First-principles data

With r2SCAN+U, we obtain for La3FeO6 in Cmc21 a field gradient Vzz (Fe) of -4.37 ×10²¹ V/m² and a field gradient's asymmetry (Fe) of 0.53.